1. fluorinated (10-10)-oriented wurtzite ZnO, fluorine areal density 11.9×10¹⁴ cm⁻², ligand transfer F* + CH3COOH → CH3COO* + HF, which hands CH3COO to a top Zn atom (originally bonded to 4 F and 1 O), 1.34 nm^2 surface supercell: r2SCAN+rVV10 (remark: the surface is metastable, as it has a lower form) O-Zn distance at the transition state (a bond that the reaction forms) 2.12 Å, H-F distance at the transition state (a bond that the reaction forms) 1.30 Å, H-O distance at the transition state (a bond that the reaction breaks) 1.07 Å, F-Zn distance at the transition state (a bond that the reaction breaks) 1.98 Å, lower bound on the transition state's imaginary frequency 99 cm-1
2. one Mg atom on free-standing monolayer 1H-MoTe2 with two Te vacancies, one in each face and as close as they can be: r2SCAN+rVV10 (remark: this method missed its lab check; may not be converged) energy relative to the free atom (at the transition state for passing through) -0.78 eV, energy relative to bulk Mg (at the transition state for passing through) 1.03 eV, energy relative to an adatom on the pristine sheet (at the transition state for passing through) -0.43 eV
3. Al3Hf [No. 139], off-stoichiometric, +0.2 at.% Al, Strukturbericht D0_22: RPBE + transition-state theory with r2SCAN vibrations (remark: the same calculation in r2SCAN missed its lab check on diffusion in compounds; a lower path may exist) Arrhenius activation energy at 300 °C of the net-transport (not tracer) diffusivity of whole formula units (along c) 4.38 eV, log10 of the net-transport (not tracer) diffusivity of whole formula units in cm²/s at 100 °C (along c) -60.0, log10 of the net-transport (not tracer) diffusivity of whole formula units in cm²/s at 300 °C (along c) -39.5, log10 of the net-transport (not tracer) diffusivity of whole formula units in cm²/s at 400 °C (along c) -33.8
4. the gas-phase protolysis Mo(N(CH3)2)4 + (CH3)2NNH2 → Mo(CH3N(CH3)NH)(N(CH3)2)3 + HN(CH3)2: transition-state theory with Eckart tunneling on PW6B95-D3(BJ)//ωB97X-D3(BJ) (remark: the same calculation in ωB97M-V missed its lab check on rates; part of the path wasn't followed, so the barrier may be higher) log10 of the rate constant in cm³ molecule⁻¹ s⁻¹ (100 °C, high-pressure limit) -24.9, log10 of the rate constant in cm³ molecule⁻¹ s⁻¹ (200 °C, high-pressure limit) -23.1, log10 of the rate constant in cm³ molecule⁻¹ s⁻¹ (300 °C, high-pressure limit) -21.8, log10 of the rate constant in cm³ molecule⁻¹ s⁻¹ (400 °C, high-pressure limit) -20.9
5. amorphous Ga-Zn oxide (Ga:Zn = 1:5), Zn atom (with a share of the trapped electrons; neighbours O at 1.92 and 2.05 Å; nearest metal Zn at 2.41 Å; 1.84 Å from the defect) at an O vacancy holding one H (charge -1; as H on metal; the missing O was bonded to 4 Zn; nearest metals Zn at 1.6 Å, Zn at 1.8 Å, Zn at 1.8 Å, Zn at 2.5 Å and Zn at 3.4 Å): r2SCAN (remark: a learned potential made the glass; metals trap two of the electrons, and in HSE06 such forms are almost never as stable as charge +1) gain of s electrons in the atom's sphere (relative to the same atom without the defect) 0.16
6. *O3 → *O2 + *O on Rh(211) predosed with oxygen to 7.5 atoms nm⁻², cell cross-section 1.07 nm^2: harmonic transition-state theory on optB88-vdW//rev-vdW-DF2 (remark: the same calculation in rev-vdW-DF2 missed its lab check on clean surfaces' barriers; a stray imaginary mode, so a lower structure may lie near; an adsorbed state may be short-lived; it may split as it lands; the layer rearranges into a higher form than its reference, and a lower one may exist; no saddle, as the path falls straight to the products) log10 of the forward rate constant in s⁻¹ (200 °C) 11.9, log10 of the forward rate constant in s⁻¹ (300 °C) 12.0, log10 of the forward rate constant in s⁻¹ (400 °C) 12.1
7. NbP [I41md], free-standing 0.67 nm thick (100) film, 4 atomic layers, with 2.6 F atoms/nm² adsorbed in an ordered layer on the top face: RPBE on rescaled r2SCAN geometries (remark: this method missed its lab check on elements' work functions) work function (mean of the top and bottom faces) 4.50 eV
8. a-In–Ga–Zn–O with cation ratio In:Ga:Zn = 4:1:1, In atom (bonded to 6 O; 3.61 Å from the defect) at an O vacancy (charge 0; the missing O was bonded to 3 In and 2 Zn; nearest metals In at 1.5 Å, In at 2.3 Å, In at 2.4 Å, Zn at 2.4 Å and Zn at 2.5 Å): r2SCAN (remark: not checked against measurements; a learned potential made the glass; with the core hole its sign may differ) initial-state In 1s binding-energy shift (relative to its element's mean in the defect-free film) -0.51 eV, initial-state In 1s binding-energy shift (relative to the same atom without the defect) -0.08 eV
9. monoclinic HfO2(001) hydroxylated to 7.6 bridging OH/nm², reaction O-H* + O-BCl2* → (O)2BCl* + HCl (later ligand exchange; following O-H* + BCl3 → O-BCl2* + HCl; the grafted B is bonded to two O of the surface), slab area 1.06 nm² per cell: HSE06-D3(BJ)//r2SCAN+rVV10 (remark: the saddle covers only part of the step) calculated gap of the thin slab with its surface states (at the transition state) 5.32 eV
10. a single Cr adatom at a B step (with a triangular microfacet) of Cu(111): transition-state theory on PBEsol with r2SCAN+rVV10's prefactor (remark: the same calculation in r2SCAN+rVV10 missed its lab check on barriers) rate per path of descending the step by a hop (25 °C) 260 s⁻¹, rate per path of descending the step by a hop (100 °C) 24000 s⁻¹, rate per path of descending the step by a hop (250 °C) 4.3e+06 s⁻¹, rate per path of descending the step by a hop (400 °C) 7.7e+07 s⁻¹
11. (-111)-oriented β-ZrF4 surface, ligand transfer F* + B(CH3)3 → CH3* + BF(CH3)2, which hands CH3 to a top Zr atom (originally bonded to 6 F), 1.80 nm^2 surface supercell: r2SCAN+rVV10 Bader charge of the reacting Zr atom at the transition state 2.78 e, Bader charge of the reacting F atom at the transition state -0.84 e, Bader charge of the reacting B atom at the transition state 2.16 e, Bader charge of the reacting C atom at the transition state -0.52 e
12. H-Ge(110) with one Ge-H bond on each topmost Ge atom, recoil ejection of H from the surface, topmost H, bonded to 1 surface Ge atom, initial velocity along the outward normal, 1.36 nm² supercell, T = 0 K: RPBE on r2SCAN geometries (remark: the same calculation in r2SCAN missed its lab check on differences between elements' cohesive energies) frozen-atom removal energy (to take neutral H far away with every atom frozen) 2.94 eV
13. protonolysis reaction HfH3Cl(g) + H2(g) → HfH4(g) + HCl(g): ωB97X-D3(BJ) reaction entropy at 298 K and 1 bar 8.9 J/(mol K), zero-point contribution to the reaction enthalpy 1.8 kJ/mol
14. bare Al(111), ordered monolayer of the phosphonic acid C12H11O3P (R-PO(OH)2 → RPO3H* + ½ H2, R = biphenyl-4-yl), 4.15 molecules per nm², 2 per cell: BEEF-vdW on rev-vdW-DF2 geometries (remark: this kind of calculation missed its lab check; such changes were mostly too negative; a thicker slab binds a little more weakly; a proton has passed between the heads, so the equation gives their average form) change in work function on coating -1.74 eV
15. orthorhombic PZO, substitutional K on the Pb site (K(Pb)), on the 4h site with 8 O neighbours at a mean 2.73 Å, elemental reservoirs: r2SCAN with HSE06 band edges (remark: not checked against measurements) formation energy with Fermi level in mid gap -1.55 eV, most stable charge with Fermi level in mid gap -1 e
16. low-density amorphous structure of InGaZnO4 at 4.75 grams per cubic centimetre, O atom (neighbours Ga at 1.94 Å (which has 4 O), Zn at 2.00 Å (4 O), In at 2.17 Å (5 O), In at 2.25 Å (5 O); 1.8 Å from the defect) at an O vacancy (charge +2; the missing O was bonded to 2 In and 1 Ga; nearest metals Ga at 1.7 Å, In at 2.5 Å, In at 2.7 Å, Zn at 3.1 Å and In at 3.4 Å): LAK with a full core hole on r2SCAN geometries (remark: such values missed their lab check; a learned potential made the glass) shift of the onset of the O K-edge absorption (relative to the same atom without the defect) 0.45 eV, shift of the centroid of the O K-edge absorption (relative to the same atom without the defect) 0.24 eV
17. gallium phosphide [No. 216], interstitial Cu at the core of the 30° Shockley partial dislocation with Ga core atoms, Burgers vector 1/6⟨112⟩, line along ⟨110⟩, glide plane (111), core structure: glide set, with its core atoms paired along the line, one defect per 15.4 Å of line: r2SCAN distance from Cu to its nearest atom (at the core, charge +1) 2.36 Å, Löwdin charge of Cu (at the core, charge +1) 0.74 e, distance of its best site from the core's centre (charge +1) 0.3 Å, excess Voronoi volume of its best site in the clean core (charge +1) 3.5 %
18. GaN(0001) with 75% OH and 25% H2O on the top-layer Ga sites, In atom (in C2H6In; bonded to 2 C, and to 2 O of the surface) of the adsorbed product of the step O-H* + InMe3 → O-InMe2* + CH4, at a coverage of 0.95/nm²: PBEsol ΔSCF on r2SCAN+rVV10 geometries (remark: not checked against measurements; the slab has an unscreened polarization field; the surface is metastable, as it has a lower form; the product may have lower forms) core-level In 3d5/2 binding-energy shift (relative to In bonded to 3 C in gaseous InMe3) -1.01 eV
19. bare Ge(001)-2×1 surface, reaction AsH3(g) → AsH2* + H* (dissociative adsorption; AsH2 goes to the Ge atom and H to the P atom) at the two atoms of one dimer (bare Ge and bare P), periodic surface cell, 2.56 nm²: RPBE//r2SCAN+rVV10 (remark: not checked against measurements; the adsorbed state is at another site) adsorption energy before reaction (negative if bound) -0.32 eV
20. ZB Al0.75Sc0.25N:Hf,C (4.17% of cations replaced by Hf, 4.17% of anions by C), σ = 0, single SQS configuration, Al34Sc12Hf2C2N46: HSE06 on r2SCAN+rVV10 geometries (remark: this method missed its lab check) calculated band gap (counting any defect levels) 3.24 eV
21. fivefold site of GaF3(01-12), reaction Ga(THF)* + 3 F* → Ga vacancy + GaF3(THF)(g) at a top Ga atom (originally bonded to 5 F), 2.01 nm^2 surface supercell: HSE06-D3(BJ)//r2SCAN+rVV10 (remark: not checked against measurements) desorption energy of the etch product 4.60 eV
22. diamond(111), with one H on each top C atom, band of the C-H stretch of CH bonded to three C (the lower in wavenumber of 2 such; one mode per cell) at the reacting site after the step C-H* + Hf(NMe2)4 → C-Hf(NMe2)3* + HNMe2, 0.9 nm² cell: r2SCAN+rVV10 (remark: the product may have lower forms) harmonic wavenumber 2848 cm-1, anharmonic wavenumber (Morse estimate) 2707 cm-1, harmonic wavenumber with D in place of H 2091 cm-1
23. wurtzite AlN [P63mc], Mn on Al's site, charge +1, spin 3/2, about Cs symmetry, nucleus: Al with 4 N at 1.87 to 1.93 Å, 3.15 Å from the atom with the most spin, mean of 2 alike: DD-PBE0 on HSE06 geometries (remark: the isotropic part lacks core polarization) isotropic ²⁷Al hyperfine coupling a 8.99 MHz, axial ²⁷Al hyperfine coupling b (A∥ = a + 2b) 0.93 MHz
24. fourth transition state in the aqueous cleavage of the Si-N bond of Si(NH2)3-N(SiH3)2 (a cluster model of silicon nitride) by HF with H3PO4, 3 further explicit waters, etchant at 1 mol/L, its parts already together, associative path; at this point: Si-F breaks: ωB97M-V/SMD//B3LYP-D4 Si-N Wiberg bond order (bond to the leaving group) 0.75, intrinsic atomic orbital charge on the central Si 1.74 e, intrinsic atomic orbital charge on the leaving N -1.33 e